Simulation summary

| compound | space group | system | theory | remark | total energy per atom referenced to the wurtzite (B4) structure [meV atom⁻¹] |
|---|---|---|---|---|---|
| 4H-ZnS | P63mc | started as P63mc (form 1) | optB88-vdW | - | -2.31 |
| GaP | R-3m | - | GFN1-xTB (tight binding) | - | 143.4 |
| layered hexagonal AlN | P63/mmc | - | DFT-LDA | - | 97.43 |
| GaN | P63/mmc | - | GFN1-xTB (tight binding) | - | 430.2 |
| TaN | P63/mmc | - | DFT (PBE) | doubtful: it includes the strain energy of another functional's geometry | -180.5 |
| delta-WN | P-6m2 | - | DFT (PBE) | doubtful: it includes the strain energy of another functional's geometry | -6.18 |
| AlP | P-6m2 | - | GFN1-xTB (tight binding) | - | 325.8 |
| MgO | P42/mnm | - | rigid-ion Morse (force field) | - | 31.03 |
| B3 ZnO | - | - | MACE-MPA-0 (machine-learned potential) | - | 4.23 |
| ZnSe | P4/nmm | - | DFT-LDA | doubtful: it includes the strain energy of another functional's geometry | 172.6 |
| AuS | F-43m | - | MACE-MPA-0 (machine-learned potential) | - | -7.16 |
| NaCl-type CdS | - | - | r2SCAN+rVV10 | - | 43.09 |
| zinc-blende NbN | - | - | MACE-MPA-0 (machine-learned potential) | - | 1.59 |
| InN | P-6m2 | atoms initially in the WC-type arrangement | PET-OMat-S (machine-learned potential) | doubtful: it includes the strain energy of another functional's geometry | 548.9 |
| zinc-blende BN | - | - | MACE-MPA-0 (machine-learned potential) | - | -25.37 |
| zinc-blende ZnTe | - | - | SevenNet-l3i5 (machine-learned potential) | - | -10.61 |